rhombohedral Hf2Al2NbN5 [R-3m] was studied in TM (remark: doubtful: it includes the strain energy of another functional's geometry), where its formation energy from the elements equals -1.4 eV per atom.
Within PET-MAD-S 1.6 (machine-learned potential), tetragonal AuCu4 [I4/mmm] is found to have a formation energy from the elements of 0.0 eV per atom.
Within rSCAN, orthorhombic ordered AlP0.25As0.75 [Amm2] is found to have a formation energy from the elements of -0.7 eV per atom.
VFeIrNi [Pmmm] was studied in r²SCAN (remark: doubtful), where its formation energy from the elements equals -0.3 eV per atom.
Within GGA-PBEsol, Y3ZrAs4 [Cmmm] is found to have a formation energy from the elements of -1.5 eV per atom.
BaLaNSe [Pca21] was studied in LDA (remark: doubtful: it includes the strain energy of another functional's geometry), where its formation energy from the elements equals -1.7 eV per atom.
tetragonal MgGeTe2 [P4/mmm] was studied in HSE06, where its formation energy from the elements equals -0.5 eV per atom.
Ni3Pt5Si4 [I-42m] (I-42m order with 58% unlike pairs) was studied in optPBE-vdW, where its formation energy from the elements equals -0.5 eV per atom.
Within PET-OMat-S (machine-learned potential), rhombohedral PtPdSi2 [R3m] is found to have a formation energy from the elements of -0.3 eV per atom.
tetragonal WPt6Zn [P4/mmm] was studied in GGA-PBEsol, where its formation energy from the elements equals -0.4 eV per atom.
trigonal Ga3In2SbN3As3 [P31m] was studied in LAK (remark: doubtful: it includes the strain energy of another functional's geometry), where its formation energy from the elements equals 0.0 eV per atom.
Within GGA-PBEsol, cubic NaRhAs [P213] is found to have a formation energy from the elements of -0.2 eV per atom.